First-principles data

DFT (PBEsol) run on Al₂HfTi₃C₂ (P3m1) finished: ΔH_f = -0.74 eV/atom
PET-MAD-S 1.6 (machine-learned potential) run on MgBe4S2Se3 (Imm2) finished: ΔH_f = -1.10 eV/atom
MS1 run on Hf2VS2Se4 (P3m1) (remark: doubtful: it includes the strain energy of another functional's geometry) finished: ΔH_f = -1.18 eV/atom
MACE-MPA-0 (machine-learned potential) run on In₃Co₂Ta₃ (P6̄2m) finished: ΔH_f = 0.01 eV/atom
optPBE-vdW run on Ge2SeTe (Pmm2) finished: ΔH_f = -0.16 eV/atom
SCAN run on MoSi (P2₁3) finished: ΔH_f = -0.30 eV/atom
HSE06 hybrid DFT run on Ti2TaWC4 (P2/m) (remark: doubtful: it includes the strain energy of another functional's geometry) finished: ΔH_f = -0.73 eV/atom
r2SCAN-L run on Sc2NiAs (Amm2) finished: ΔH_f = -0.95 eV/atom
PET-OMAD-S (machine-learned potential) run on GaCuMg₂Te₄ (I4̄2m) finished: ΔH_f = -0.49 eV/atom
MS-B86bl run on Au₂Ag₄Y₄CaSr (Imm2) finished: ΔH_f = -0.53 eV/atom
SevenNet-0 (machine-learned potential) run on TaBa₂O₄ (I4/mmm) finished: ΔH_f = -2.83 eV/atom
DFT-LDA run on RhNaS₂ (R3̄m) (remark: doubtful: it includes the strain energy of another functional's geometry) finished: ΔH_f = -0.67 eV/atom